Computed values

- Ga vacancy with added 3 H near the interface of amorphous Al2O3 on amorphous InGa3Zn2O8, at a depth of 2.2 Å in amorphous InGa3Zn2O8 from interface 1: hybrid DFT (HSE06) (remark: one site in one model; includes a wider rearrangement of the stack; this method missed its lab check) E_t − E_v (+3/+2), a-InGa3Zn2O8 1.07 eV, E_t − E_v (+2/0), a-InGa3Zn2O8 1.19 eV
- V_O–2H complex near the interface of a-HfO2 on a-InGa3Zn2O8, at a depth of 5.8 Å in amorphous HfO2 from interface 1: HISS (remark: one site in one model; the passivant doesn't stay bonded at the defect; the same calculation in HSE06 missed its lab check) E_t − E_v (+4/+2), a-InGa3Zn2O8 3.72 eV